Computed values

pristine Ru(0001), reaction [C4H9S]* + Ru(C6H6)(chd) → [C4H9S]Ru(C6H6)* + chd (Ru(C6H6)(chd) = (benzene)(1,3-cyclohexadiene)ruthenium) at a full inhibitor layer of butanethiol (bound by BuSH → C4H9S* + ½ H2; 5.7 per nm²), less one molecule per cell,, 10 Pa gas pressure, 1.57 nm² cell / transition-state theory on r2SCAN+rVV10 (remark: not checked against measurements; from a constrained structure, not a true saddle; with estimated vibrations) / log10 of the prefactor of the reaction from the adsorbed state in s⁻¹ (250 °C): 12.9 / log10 of the rate constant of the reaction from the adsorbed state in s⁻¹ (250 °C): -23.7
a-Si3N4 slab terminated by NH2 (4.3 nm⁻²) and NH (4.3 nm⁻²), reaction N-H* + Ru(EtCp)2 → N-Ru(EtCp)* + EtCpH (Ru(EtCp)2 = bis(ethylcyclopentadienyl)ruthenium) at a full inhibitor layer of butyltrihydroxysilane (bound by Si(nBu)(OH)3 + NH2* → SiC4H11O3* + NH3; 3.4 per nm²), 10 Pa gas pressure, 1.16 nm² cell / transition-state theory on r2SCAN+rVV10 (remark: not checked against measurements; from a constrained structure, not a true saddle; its edge-sharing tetrahedra may be unusually reactive; one patch of a glass that a learned potential made; the slab has a lower form; with estimated vibrations) / log10 of the prefactor of the reaction from the adsorbed state in s⁻¹ (250 °C): 12.9 / log10 of the rate constant of the reaction from the adsorbed state in s⁻¹ (250 °C): -47.4
pristine W(110), reaction [C2H6N]* + Ru(EtCp)2 → EtCp* + [C2H6N]Ru(EtCp) (Ru(EtCp)2 = bis(ethylcyclopentadienyl)ruthenium) at a full inhibitor layer of bis(dimethylamino)dimethylsilane (bound by SiMe2(NMe2)2 → SiC4H12N* + C2H6N*; 1.3 per nm²), 10 Pa gas pressure, 1.48 nm² cell / transition-state theory on r2SCAN+rVV10 (remark: not checked against measurements; from a constrained structure, not a true saddle; with estimated vibrations) / log10 of the prefactor of the reaction from the adsorbed state in s⁻¹ (250 °C): 12.6 / log10 of the rate constant of the reaction from the adsorbed state in s⁻¹ (250 °C): -31.5
non-crystalline SiO2 with 4.1 surface OH groups per square nanometer, reaction O-[C4H12NSi]* + Hf(MeCp)2Me(OMe) → O-Hf(MeCp)2(OMe)* + [C4H12NSi]Me (Hf(MeCp)2Me(OMe) = methoxo(methyl)bis(methylcyclopentadienyl)hafnium) at a full inhibitor layer of bis(dimethylamino)dimethylsilane (bound by SiMe2(NMe2)2 + H* → SiC4H12N* + C2H7N; 2.1 per nm²), less one molecule per cell,, 10 Pa gas pressure, 1.45 nm² cell / transition-state theory on r2SCAN+rVV10 (remark: not checked against measurements; a higher saddle may lie on the way; from a constrained structure, not a true saddle; one patch of a glass that a learned potential made; the reference layer relaxed to a lower form; the slab has a lower form; with estimated vibrations) / log10 of the prefactor of the reaction from the adsorbed state in s⁻¹ (250 °C): 11.2 / log10 of the rate constant of the reaction from the adsorbed state in s⁻¹ (250 °C): -17.4
non-crystalline Al2O3 with 7.2 surface OH groups per square nanometer, reaction [C2H2N3]H* + MoCl5 → [C2H2N3]MoCl4* + HCl at a full inhibitor layer of 1,2,4-triazole (bound by triazole + OH* → C2H2N3* + H2O; 2.7 per nm²), less one molecule per cell,, 10 Pa gas pressure, 1.11 nm² cell / transition-state theory on r2SCAN+rVV10 (remark: not checked against measurements; an unconfirmed saddle; one patch of a glass that a learned potential made; the slab has a lower form; with estimated vibrations) / log10 of the prefactor of the reaction from the adsorbed state in s⁻¹ (400 °C): 13.2 / log10 of the rate constant of the reaction from the adsorbed state in s⁻¹ (400 °C): -9.9
TiN(100) (clean surface), reaction [C2H6N]* + Ru(PhEt)(Et-chd) → [C2H6N]Ru(PhEt)* + Et-chd (Ru(PhEt)(Et-chd) = (1-ethyl-1,4-cyclohexadiene)(ethylbenzene)ruthenium) at a full inhibitor layer of bis(dimethylamino)dimethylsilane (bound by SiMe2(NMe2)2 → SiC4H12N* + C2H6N*; 1.1 per nm²), 10 Pa gas pressure, 1.78 nm² cell / transition-state theory on r2SCAN+rVV10 (remark: not checked against measurements; from a constrained structure, not a true saddle; its electronic state is in doubt; with estimated vibrations) / log10 of the prefactor of the reaction from the adsorbed state in s⁻¹ (250 °C): 13.9 / log10 of the rate constant of the reaction from the adsorbed state in s⁻¹ (250 °C): -14.9
pristine Cu(111), reaction Ru(EtCp)2 → Ru(EtCp)* + EtCp* (Ru(EtCp)2 = bis(ethylcyclopentadienyl)ruthenium) at a full inhibitor layer of hexanethiol (bound by HexSH → C6H13S* + ½ H2; 6.1 per nm²), less one molecule per cell,, 10 Pa gas pressure, 1.48 nm² cell / transition-state theory on r2SCAN+rVV10 (remark: not checked against measurements; from a constrained structure, not a true saddle; the inhibitors move aside, over an unknown barrier; with estimated vibrations) / log10 of the prefactor of the reaction from the adsorbed state in s⁻¹ (250 °C): 13.9 / log10 of the rate constant of the reaction from the adsorbed state in s⁻¹ (250 °C): -44.1
non-crystalline HfO2 with 6.7 surface OH groups per square nanometer, reaction Hf(MeCp)2Me2 → Hf(MeCp)2Me* + Me* (Hf(MeCp)2Me2 = dimethylbis(methylcyclopentadienyl)hafnium), 10 Pa gas pressure, 1.19 nm² cell / transition-state theory on r2SCAN+rVV10 (remark: this method missed its lab check on sticking probabilities; a lower path may exist; crowded by its periodic images; one patch of a glass that a learned potential made; other bonds change too; with estimated vibrations) / log10 of the prefactor of the reaction from the adsorbed state in s⁻¹ (250 °C): 11.6 / log10 of the rate constant of the reaction from the adsorbed state in s⁻¹ (250 °C): -2.3